First-principles data

formula; symmetry; method; net moment [μB per atom]
Cs4Hf10Zr4C7O14; R3; r2SCAN; 0.00